the Σ7 (321)[-111] symmetric tilt grain boundary in bcc Ta was studied in RPBE (remark: not checked against measurements), where its work of separation equals 3.81 J/m². Within RPBE, the Σ7 (321)[-111] symmetric tilt grain boundary in fluorite CoSi2 (remark: not checked against measurements; may include another fault beside the boundary; a lower structure may exist) is found to have a work of separation of 2.00 J/m². Within r²SCAN, FeB-type TiSi(010) with 7.7 O/nm² at its interface with another FeB-type TiSi(010) (bottom-to-top order, close-packed directions parallel) (remark: this method missed its lab check; an idealized interface; the parted faces rebuild; it has moments that may be an artifact) is found to have a work of separation (at the weakest cut) of 2.07 J/m². Within r²SCAN, the diamond-structure Ge asymmetric tilt GB (Σ = 3, GB planes (110) and (114), tilt axis [11̄0]) (remark: not checked against measurements; may depend on the cell's size) is found to have a work of separation of 1.92 J/m². Os₂Al₃-type Ru₂Al₃(110) with 3.2 O/nm² at its interface with another Os₂Al₃-type Ru₂Al₃(110) (bottom-to-top order, close-packed directions parallel) was studied in GGA-PBEsol (remark: the same calculation in r2SCAN missed its lab check; an idealized interface), where its work of separation (at the weakest cut) equals 3.50 J/m². Within RPBE, the fcc Al Σ17 [11̄0](223) symmetric tilt GB (remark: not checked against measurements) is found to have a work of separation of 1.26 J/m². Within GGA-PBEsol, (112̄4)[11̄00] STGB in hcp Hf (remark: not checked against measurements; a lower structure may exist; the work of separation may be too high; may not be converged; may depend on the cell's size; the boundary is a wide layer) is found to have a work of separation of 3.82 J/m². Within r²SCAN, the SnO₂ (rutile) (401)[010] STGB (remark: not checked against measurements; a lower structure may exist; the cut leaves faces that lie above the crystal's plain ones) is found to have a work of separation of 2.25 J/m². the Cu(111) (A1)/Ru(0001) (A3) interphase boundary containing 6.8 F atoms nm⁻² (written bottom/top, 13:12 surface unit cells matched, mismatch strain up to 1.4%, each crystal twisted by 16° from the previous one (close-packed rows)) was studied in RPBE (remark: the same calculation in r2SCAN missed its lab check; an idealized interface; the parted faces rebuild; a lower structure may exist), where its work of separation (at the weakest cut) equals 0.66 J/m². Within RPBE, the Σ11 [11̄0](332) symmetrical tilt grain boundary in fcc iridium (remark: not checked against measurements) is found to have a work of separation of 3.28 J/m². the Σ39 (752)[-111] symmetric tilt grain boundary in diamond-cubic Si was studied in GGA-PBEsol (remark: not checked against measurements), where its work of separation equals 2.65 J/m². Within RPBE, the hcp Ru(10-10) / 6.9 Cl atoms per nm² / hcp Ru(10-10) junction (listed from the bottom up, close-packed rows parallel) (remark: the same calculation in r2SCAN missed its lab check; an idealized interface) is found to have a work of separation (at the weakest cut) of 1.00 J/m². Within GGA-PBEsol, the β-Sn STGB with boundary plane (221) and tilt axis [11̄0] (remark: not checked against measurements; the work of separation may be too high; the boundary is a wide layer) is found to have a work of separation of 1.00 J/m². Within r²SCAN, the Σ21 (541)[-111] symmetric tilt grain boundary in CsCl-type RhAl (remark: not checked against measurements) is found to have a work of separation of 2.87 J/m². the Σ15 (5-12)[11-2] symmetric tilt grain boundary in fcc Au was studied in RPBE (remark: not checked against measurements), where its work of separation equals 1.01 J/m². the (2̄01) twin plane in monoclinic ZrO₂ was studied in r²SCAN (remark: not checked against measurements), where its work of separation equals 1.84 J/m². the symmetric Σ17 [001] tilt boundary on (410) in RuAl with the CsCl structure was studied in RPBE (remark: not checked against measurements; a lower structure may exist), where its work of separation equals 3.19 J/m². the (303̄2) twin grain boundary in WC-structured WC was studied in r²SCAN (remark: not checked against measurements), where its work of separation equals 4.42 J/m². the Σ29 (520)[001] symmetric tilt grain boundary in fluorite NiSi2 was studied in r²SCAN (remark: not checked against measurements; a lower structure may exist; may depend on the cell's size), where its work of separation equals 2.04 J/m². the (1 1 12)[11̄0] symmetric tilt boundary of C11b-WSi₂ was studied in GGA-PBEsol (remark: not checked against measurements), where its work of separation equals 3.22 J/m². Within RPBE, the Σ11 [11̄0](113) symmetrical tilt grain boundary in fcc copper (remark: not checked against measurements) is found to have a work of separation of 2.40 J/m². Within RPBE, the Σ19 (331)[1-10] symmetric tilt grain boundary in rock-salt TiC (remark: not checked against measurements) is found to have a work of separation of 4.53 J/m². Within GGA-PBEsol, the Σ7 (21-30)[0001] symmetric tilt grain boundary in hcp Ti (remark: not checked against measurements; a lower structure may exist; the work of separation may be too high; may not be converged; may depend on the cell's size; the boundary is a wide layer) is found to have a work of separation of 3.96 J/m². the Σ51 (117)[1-10] symmetric tilt grain boundary in bcc W was studied in GGA-PBEsol (remark: not checked against measurements), where its work of separation equals 5.86 J/m². the fcc Rh(111)/Rh(111) interface with 7.1 × 10¹⁴ H atoms/cm² between the two sides (stacking from bottom to top, close-packed rows parallel, leads aligned) was studied in GGA-PBEsol (remark: the same calculation in r2SCAN missed its lab check; an idealized interface), where its work of separation (at the weakest cut) equals 3.98 J/m². Within GGA-PBEsol, the Σ3 (112)[1-10] symmetric tilt grain boundary in rock-salt ZrN (remark: not checked against measurements) is found to have a work of separation of 3.00 J/m². the (201)[010] symmetric tilt boundary of C11b-MoSi₂ was studied in r²SCAN (remark: not checked against measurements), where its work of separation equals 3.39 J/m². Within GGA-PBEsol, the Σ33 (225)[11̄0] STGB in CsCl-type NiAl (remark: not checked against measurements; a lower structure may exist; may depend on the cell's size) is found to have a work of separation of 3.70 J/m². Within RPBE, CsCl-type IrAl(110) with 7.9 N/nm² at its interface with another CsCl-type IrAl(110) (bottom-to-top order, close-packed directions parallel) (remark: the same calculation in r2SCAN missed its lab check; an idealized interface; the parted faces rebuild; a lower structure may exist) is found to have a work of separation (at the weakest cut) of 1.94 J/m². Within r²SCAN, the (113) twin boundary in C54 TiSi₂ (with a the shortest axis and c the longest) (remark: not checked against measurements) is found to have a work of separation of 2.84 J/m². Within r²SCAN, the Σ97 (5 5 12)[1-10] symmetric tilt grain boundary in bcc Mo (remark: not checked against measurements) is found to have a work of separation of 4.81 J/m². the Σ9 (111)/(-1-15)[1-10] asymmetric tilt grain boundary in rock-salt MgO was studied in GGA-PBEsol (remark: not checked against measurements), where its work of separation equals 1.64 J/m².